Calculated properties

When the gas-phase dissociative electron attachment e⁻ + MoMe → Mo⁻ + CH3 is calculated with CCSD(T)//ωB97X-D3(BJ) (remark: not checked against measurements), the thermochemical threshold energy at 0 K is 1.33 eV. When the gas-phase dissociative ionization e⁻ + ZrCpMe3 → ZrCpMe2 + CH3⁺ + 2 e⁻ is calculated with PBE0-D3(BJ)//ωB97X-D3(BJ) (remark: not checked against measurements), the thermochemical threshold energy at 0 K is 12.98 eV. We ran PBE0-D3(BJ)//ωB97X-D3(BJ) on the gas-phase ion-pair formation e⁻ + RuMe2 → RuMe⁺ + CH3⁻ + e⁻ (remark: not checked against measurements; a ground state's spin is unsure) and found that its thermochemical threshold energy at 0 K is 9.82 eV. We ran CCSD(T)//ωB97X-D3(BJ) on the gas-phase dissociative electron attachment e⁻ + TeMe(NCO) → TeMe⁻ + NCO (remark: not checked against measurements) and found that its thermochemical threshold energy at 0 K is 0.92 eV. We ran CCSD(T)//ωB97X-D3(BJ) on the dipolar dissociation (DD) channel e⁻ + BCl2(NSi2H6) → [NSi2H6]⁻ + [BCl2]⁺ + e⁻ (gas phase) (remark: not checked against measurements) and found that its thermochemical threshold energy at 0 K is 10.18 eV. We ran r2SCAN-D4//ωB97X-D3(BJ) on the gas-phase dissociative ionization e⁻ + TiCpBr → TiBr + Cp⁺ + 2 e⁻ (remark: not checked against measurements) and found that its thermochemical threshold energy at 0 K is 12.66 eV. We ran PBE0-D3(BJ)//ωB97X-D3(BJ) on the reaction CFBr2I(g) + e⁻ → CFBr2⁺(g) + I⁻(g) + e⁻ (remark: not checked against measurements) and found that its thermochemical threshold energy at 0 K is 6.85 eV. When the gas-phase DEA channel Rh(NH2)(OAc)2 + e⁻ → Rh(NH2)(OAc)⁻ (rearranged) + OAc is calculated with r2SCAN-D4//ωB97X-D3(BJ) (remark: not checked against measurements), the thermochemical threshold energy at 0 K is 1.70 eV. When the gas-phase ion-pair formation e⁻ + CrMe2 → CrMe⁺ + CH3⁻ + e⁻ is calculated with r2SCAN-D4//ωB97X-D3(BJ) (remark: not checked against measurements), the thermochemical threshold energy at 0 K is 9.59 eV. When the gas-phase dissociative electron attachment e⁻ + AlH3(NHMe2) → AlH2(NHMe2)⁻ + H is calculated with PBE0-D3(BJ)//ωB97X-D3(BJ) (remark: not checked against measurements), the thermochemical threshold energy at 0 K is 3.29 eV. We ran B2GP-PLYP-D3(BJ)//ωB97X-D3(BJ) on the gas-phase electron-impact dissociative ionization SiOF2 + e⁻ → F⁺ + SiOF + 2e⁻ (remark: not checked against measurements) and found that its thermochemical threshold energy at 0 K is 23.50 eV. When the gas-phase electron-impact dissociative ionization MoI4 + e⁻ → I⁺ + MoI3 + 2e⁻ is calculated with PBE0-D3(BJ)//ωB97X-D3(BJ) (remark: not checked against measurements; includes a large, rough spin-orbit shift), the thermochemical threshold energy at 0 K is 12.70 eV. When electron-impact ion-pair formation from gas-phase NiCl2(AsH3) producing NiCl2⁻ and AsH3⁺ is calculated with ωB97M-V//ωB97X-D3(BJ) (remark: not checked against measurements), the thermochemical threshold energy at 0 K is 7.37 eV. We ran ωB97M-V//ωB97X-D3(BJ) on the gas-phase dissociative ionization e⁻ + tBuCHO → CH3C(CH2)(CH3)CHO + H⁺ + 2 e⁻ (parent molecule: 2,2-dimethylpropanal) and found that its thermochemical threshold energy at 0 K is 17.76 eV. When the gas-phase dissociative ionization e⁻ + AlMe2(tBu) → AlMe(tBu) + CH3⁺ + 2 e⁻ is calculated with r2SCAN-D4//ωB97X-D3(BJ) (remark: not checked against measurements), the thermochemical threshold energy at 0 K is 13.38 eV. When the gas-phase dissociative electron attachment e⁻ + AuMe2 → AuMe + CH3⁻ is calculated with r2SCAN-D4//ωB97X-D3(BJ) (remark: not checked against measurements), the thermochemical threshold energy at 0 K is 1.28 eV.